DFT results

PBEsol on r2SCAN+rVV10 geometries predicts that a Pca2_1 ZrO2 (001) slab in vacuum (2 cation layers) (polar axis [001], adsorbed F⁻ on the + face and O → F on the − face, 1 each per 27 Å², faces named by the polarization before relaxation) (remark: not checked against measurements; the film left that phase as it relaxed, and what it became depends on the search) has an excess energy per surface area (mean of both faces, relative to the crystal and free HF and H2O at 0 K) of 0.732 J/m², an energy relative to the bulk monoclinic (P21/c) phase and free HF and H2O at 0 K of 662.5 meV per cation and a vacuum level at the polarization's positive face minus that at its negative face of 0.81 eV.
one-shot HSE06 on r2SCAN+rVV10 orbitals and geometries gives a Pca2_1 HfO2 (111) slab in vacuum (5 cation layers) (polar axis along c, each face with 1 extra O in peroxide form per 45 Å² surface cell) (remark: not checked against measurements; includes the effect of the field from its faces' net charge) an excess energy per surface area (mean of both faces, relative to the crystal and free O2 at 0 K) of 1.473 J/m², an energy relative to the bulk monoclinic (P21/c) phase and free O2 at 0 K of 484.9 meV per cation and an energy change from the bare film (per O added as a peroxide, taking up O2, negative if favorable) of 0.327 eV.
r2SCAN+rVV10 gives a free-standing (001) film of 6 cation layers cut from monoclinic (P21/c) Hf0.5Zr0.5O2 (Hf and Zr in alternate planes, in-plane lattice relaxed, with areas as cut, bare) (remark: not checked against measurements; the film left that phase as it relaxed, and what it became depends on the search) an excess energy per surface area (mean of both faces, relative to the crystal) of 1.434 J/m², an energy relative to the bulk monoclinic (P21/c) phase of 397.3 meV per cation and a magnitude of the difference between its faces' vacuum levels of 0.00 eV.
one-shot HSE06 on r2SCAN+rVV10 orbitals and geometries gives a free-standing (100) film of 2 cation layers cut from rutile (P42/mnm) GeO2 (bare) (remark: not checked against measurements; the film left that phase as it relaxed, and what it became depends on the search) an excess energy per surface area (mean of both faces, relative to the crystal) of 0.504 J/m² and an energy relative to the bulk rutile (P42/mnm) phase of 398.0 meV per cation.
r2SCAN on r2SCAN+rVV10 geometries predicts that a freestanding (0001)-oriented film of wurtzite AlN (P63mc, 7 cation layers thick) (without adsorbed species) (remark: not checked against measurements; unsure, as the film's gap is nearly or fully closed in r2SCAN+rVV10; includes the effect of the field from its faces' net charge; it may have no barrier to the lower form; only metastable) has an excess energy per surface area (mean of both faces, relative to the crystal) of 3.881 J/m² and an energy relative to the bulk wurtzite (P63mc) phase of 576.7 meV per cation.
LDA on r2SCAN+rVV10 geometries gives the 2-cation-layer brookite TiO2(010) slab in vacuum (indices based on a 9.2 × 5.4 × 5.1 Å unit cell, bare surfaces) (remark: not checked against measurements; the film left that phase as it relaxed, and what it became depends on the search) an excess energy per surface area (mean of both faces, relative to the crystal) of 0.988 J/m² and a magnitude of the difference between its faces' vacuum levels of 0.00 eV.
LDA on r2SCAN+rVV10 geometries gives a freestanding (0001)-oriented film of wurtzite ZnO (P63mc, 10 cation layers thick) (without adsorbed species) (remark: not checked against measurements; the relaxation didn't fully converge; unsure, as the film's gap is nearly or fully closed in r2SCAN+rVV10; includes the effect of the field from its faces' net charge) an excess energy per surface area (mean of both faces, relative to the crystal) of 1.864 J/m² and an energy relative to the bulk wurtzite (P63mc) phase of 210.4 meV per cation.